Computed values

ScPt (P63/mmc) was studied in PBE, where its magnetic moment equals 0.00 μB per atom.